Relaxed structures from a DFT study of these cases:
- interstitial Cl in Mo2C (Pbcn)
- a neutral C vacancy in Mo2C (Pbcn)
- Cl trapped at a vacancy of C in Mo2C (Pbcn)
- a neutral Mo vacancy in Mo2C (Pbcn)
- Cl trapped at a vacancy of Mo in Mo2C (Pbcn)
- Cl migration by the interstitial mechanism in Mo2C (Pbcn)

They can include metastable forms, forms that only their symmetry keeps from distorting, and reference structures, such as a clean host or a free molecule. Many lattices were held, and may come from another functional. Learned potentials proposed many of the starting structures, and made any amorphous part.

A supercell (48 C, 1 Cl and 95 Mo atoms), relaxed in r2SCAN:
144
Lattice="0 -6.053 -10.4277 0 -6.053 10.4277 -14.1713 -6.053 0" pbc="T T T"
C -9.432 -9.816 -9.125
C -2.377 -6.815 -9.081
Mo -10.586 -11.363 -8.219
Mo -5.932 -8.339 -8.231
Mo -1.188 -5.353 -8.196
Mo -13.002 -12.85 -7.406
Mo -8.241 -9.819 -7.408
Mo -3.598 -6.77 -7.38
C -11.806 -11.361 -6.52
C -9.454 -8.34 -6.518
C -4.734 -8.343 -6.515
C -2.365 -5.313 -6.514
Mo -10.594 -12.848 -5.632
Mo -10.643 -9.82 -5.625
Mo -5.932 -9.821 -5.629
Mo -5.9 -6.801 -5.625
Mo -1.16 -6.808 -5.615
Mo -12.963 -14.396 -4.795
Mo -13.01 -11.395 -4.808
Mo -8.282 -11.373 -4.807
Mo -12.975 -8.328 -4.791
Mo -8.251 -8.339 -4.801
Mo -3.535 -8.336 -4.796
Mo -3.569 -5.308 -4.805
C -0.013 -3.807 -3.952
C -14.155 -15.87 -3.906
C -11.794 -12.859 -3.91
C -7.081 -12.853 -3.909
C -9.443 -9.829 -3.911
C -4.737 -9.818 -3.918
C -7.094 -6.79 -3.904
C -2.377 -6.797 -3.914
Mo -1.194 -2.346 -3.05
Mo -10.641 -14.402 -3.013
Mo -10.569 -11.394 -3.021
Mo -5.867 -11.374 -3.021
Mo -10.643 -8.333 -3.03
Mo -5.945 -8.344 -3.018
Mo -1.197 -8.33 -3.028
Mo -5.885 -5.309 -3.026
Mo -1.16 -5.344 -3.025
Mo -12.914 -9.893 -2.3
Mo -12.967 -15.882 -2.18
Mo -12.996 -12.854 -2.184
Mo -8.28 -12.84 -2.196
Mo -8.244 -9.82 -2.191
Mo -3.533 -9.776 -2.21
Mo -13.06 -6.878 -2.228
Mo -8.289 -6.787 -2.185
Mo -3.576 -6.789 -2.2
Mo -3.513 -3.739 -2.186
C -14.118 -8.558 -1.417
C -9.422 -14.381 -1.312
C -11.783 -11.384 -1.3
C -7.079 -11.359 -1.301
C -2.377 -11.348 -1.33
C -9.45 -8.341 -1.305
C -4.744 -8.328 -1.302
C 0 -8.328 -1.306
C -7.078 -5.304 -1.3
C -2.389 -5.314 -1.322
Mo -10.607 -15.885 -0.431
Mo -10.607 -12.866 -0.409
Mo -5.881 -12.841 -0.414
Mo -10.655 -9.818 -0.406
Mo -5.931 -9.814 -0.404
Mo -1.248 -9.784 -0.423
Mo -10.638 -6.81 -0.417
Mo -5.883 -6.782 -0.412
Mo -1.173 -6.786 -0.432
Mo -5.921 -3.753 -0.424
Mo -1.198 -3.806 -0.431
Cl -0.211 -0.423 -0.231
Mo -12.999 -14.365 0.427
Mo -8.233 -14.395 0.408
Mo -8.285 -11.369 0.413
Mo -3.511 -11.383 0.416
Mo -12.998 -11.343 0.419
Mo -12.994 -8.376 0.39
Mo -8.245 -8.341 0.407
Mo -3.516 -8.344 0.407
Mo -8.28 -5.315 0.418
Mo -3.577 -5.31 0.411
Mo -3.504 -2.267 0.447
Mo -12.778 -17.111 0.586
C -11.802 -12.842 1.311
C -7.086 -12.844 1.302
C -9.452 -9.818 1.298
C -4.702 -9.842 1.292
C -0.107 -9.802 1.329
C -11.82 -6.805 1.309
C -7.075 -6.8 1.301
C -2.38 -6.787 1.296
C -0.04 -3.758 1.313
C -4.711 -3.747 1.295
Mo -10.644 -14.397 2.189
Mo -10.606 -11.362 2.203
Mo -5.888 -11.362 2.195
Mo -5.927 -8.351 2.186
Mo -10.657 -8.338 2.192
Mo -1.216 -8.302 2.218
Mo -5.889 -5.3 2.184
Mo -1.162 -5.33 2.199
Mo -1.252 -2.31 2.242
Mo -12.984 -15.861 3.042
Mo -8.287 -12.853 3.019
Mo -13.012 -12.835 3.017
Mo -12.99 -9.821 3.025
Mo -8.247 -9.824 3.017
Mo -3.533 -9.807 3.023
Mo -8.268 -6.81 3.021
Mo -3.577 -6.782 3.018
Mo -3.524 -3.758 3.023
C -11.812 -11.361 3.916
C -7.086 -11.366 3.907
C -14.164 -8.338 3.922
C -9.446 -8.344 3.908
C -4.731 -8.335 3.905
C -0.002 -8.314 3.919
C -7.083 -5.317 3.904
C -2.373 -5.307 3.91
Mo -10.613 -12.85 4.806
Mo -10.648 -9.818 4.798
Mo -5.927 -9.819 4.802
Mo -1.204 -9.814 4.783
Mo -5.887 -6.795 4.799
Mo -1.164 -6.785 4.806
Mo -1.207 -3.77 4.808
Mo -13.021 -11.367 5.633
Mo -8.284 -11.364 5.622
Mo -8.24 -8.342 5.628
Mo -3.528 -8.332 5.628
Mo -3.562 -5.31 5.638
C -11.809 -12.847 6.51
C -9.45 -9.827 6.514
C -4.718 -9.815 6.522
C -2.358 -6.815 6.538
Mo -10.608 -11.362 7.413
Mo -5.921 -8.341 7.415
Mo -1.225 -5.272 7.371
Mo -8.235 -9.821 8.225
Mo -3.596 -6.713 8.227
C -11.828 -11.388 9.108
C -4.686 -8.304 9.134

A supercell (48 C, 1 Cl and 95 Mo atoms), relaxed in r2SCAN:
144
Lattice="0 -6.053 -10.4277 0 -6.053 10.4277 -14.1713 -6.053 0" pbc="T T T"
C -9.442 -9.819 -9.129
C -2.347 -6.803 -9.077
Mo -10.614 -11.356 -8.237
Mo -5.945 -8.351 -8.219
Mo -1.182 -5.347 -8.181
Mo -13.013 -12.842 -7.406
Mo -8.246 -9.829 -7.409
Mo -3.589 -6.774 -7.388
C -11.81 -11.366 -6.522
C -9.448 -8.342 -6.523
C -4.735 -8.339 -6.509
C -2.374 -5.309 -6.503
Mo -10.595 -12.84 -5.622
Mo -10.639 -9.828 -5.632
Mo -5.938 -9.821 -5.625
Mo -5.898 -6.791 -5.62
Mo -1.163 -6.805 -5.615
Mo -12.965 -14.392 -4.8
Mo -13.012 -11.37 -4.81
Mo -8.284 -11.365 -4.802
Mo -12.961 -8.346 -4.8
Mo -8.248 -8.34 -4.807
Mo -3.54 -8.336 -4.786
Mo -3.563 -5.303 -4.787
C -14.146 -15.865 -3.913
C -11.809 -12.844 -3.913
C -7.084 -12.845 -3.906
C -14.143 -9.84 -3.914
C -9.445 -9.821 -3.913
C -4.732 -9.82 -3.913
C -7.098 -6.795 -3.913
C -2.372 -6.797 -3.903
Mo -10.65 -14.395 -3.019
Mo -10.619 -11.354 -3.026
Mo -5.906 -11.345 -3.03
Mo -10.654 -8.347 -3.015
Mo -5.943 -8.344 -3.014
Mo -1.19 -8.321 -3.033
Mo -5.903 -5.312 -3.039
Mo -1.155 -5.32 -3.033
Mo -12.971 -15.888 -2.183
Mo -13.001 -12.849 -2.186
Mo -8.291 -12.84 -2.19
Mo -12.972 -9.796 -2.174
Mo -8.238 -9.813 -2.199
Mo -3.535 -9.806 -2.195
Mo -8.287 -6.788 -2.188
Mo -3.577 -6.777 -2.2
Mo -3.544 -3.761 -2.155
C -14.156 -14.379 -1.305
C -9.447 -14.386 -1.31
C -7.087 -11.357 -1.301
C -11.819 -11.348 -1.303
C -2.322 -11.341 -1.31
C -9.443 -8.336 -1.309
C -4.732 -8.328 -1.303
C -7.087 -5.307 -1.306
C -2.365 -5.312 -1.31
C -2.207 -2.27 -1.295
Mo -1.151 -3.812 -0.501
Mo -10.646 -15.884 -0.418
Mo -10.62 -12.853 -0.42
Mo -5.873 -12.822 -0.406
Mo -10.653 -9.816 -0.417
Mo -5.921 -9.818 -0.403
Mo -1.238 -9.771 -0.422
Mo -10.595 -6.787 -0.414
Mo -5.883 -6.786 -0.412
Mo -1.171 -6.806 -0.417
Mo -5.951 -3.777 -0.388
Cl -0.173 -0.757 -0.357
Mo -12.982 -14.398 0.425
Mo -8.252 -14.386 0.409
Mo -8.291 -11.368 0.411
Mo -3.496 -11.369 0.413
Mo -13.002 -11.342 0.429
Mo -12.88 -8.477 0.439
Mo -8.242 -8.342 0.409
Mo -3.519 -8.339 0.412
Mo -8.291 -5.315 0.416
Mo -3.564 -5.307 0.422
Mo -3.496 -2.238 0.417
Mo -12.887 -17.253 0.515
C -11.803 -12.85 1.306
C -7.085 -12.846 1.3
C -9.444 -9.825 1.301
C -4.696 -9.842 1.296
C -0.085 -9.828 1.314
C -11.803 -6.81 1.308
C -7.08 -6.799 1.303
C -2.378 -6.796 1.305
C -0.069 -3.752 1.303
C -4.709 -3.744 1.306
Mo -10.639 -14.389 2.184
Mo -10.601 -11.369 2.198
Mo -5.886 -11.362 2.193
Mo -10.655 -8.345 2.175
Mo -5.924 -8.349 2.187
Mo -1.208 -8.323 2.205
Mo -5.881 -5.309 2.184
Mo -1.163 -5.328 2.2
Mo -1.255 -2.312 2.262
Mo -12.988 -15.881 3.02
Mo -8.284 -12.851 3.014
Mo -13.012 -12.844 3.015
Mo -12.998 -9.828 3.02
Mo -8.248 -9.82 3.019
Mo -3.528 -9.809 3.029
Mo -8.269 -6.803 3.024
Mo -3.57 -6.79 3.03
Mo -3.516 -3.739 3.019
C -14.17 -14.378 3.916
C -11.815 -11.36 3.904
C -7.087 -11.365 3.906
C -14.16 -8.337 3.921
C -9.45 -8.337 3.906
C -4.729 -8.338 3.912
C -7.082 -5.318 3.906
C -2.375 -5.302 3.913
Mo -10.597 -12.838 4.783
Mo -10.651 -9.814 4.787
Mo -5.926 -9.817 4.803
Mo -1.193 -9.814 4.805
Mo -5.879 -6.794 4.806
Mo -1.151 -6.776 4.795
Mo -1.205 -3.771 4.814
Mo -13.019 -11.371 5.621
Mo -8.295 -11.363 5.619
Mo -8.253 -8.332 5.63
Mo -3.514 -8.346 5.626
Mo -3.566 -5.314 5.635
C -11.77 -12.855 6.468
C -9.458 -9.821 6.512
C -4.725 -9.818 6.515
C -2.364 -6.793 6.522
Mo -1.171 -8.332 7.337
Mo -10.623 -11.364 7.399
Mo -5.945 -8.338 7.396
Mo -1.205 -5.263 7.365
Mo -13.011 -12.915 8.145
Mo -8.243 -9.809 8.22
Mo -3.474 -6.816 8.314
C -11.81 -11.394 9.105
C -4.824 -8.328 9.142
